formula; system; theory; remark; transition level ε(0/−2) measured from the VBM [eV]; transition level ε(0/−2) measured down from the CBM [eV]
ferroelectric orthorhombic HfO2; C replacing Hf; r²SCAN with HSE06 band edges; "the host's gap may be too narrow; the carriers probably lie mostly on the host's atoms"; 4.07; 2.01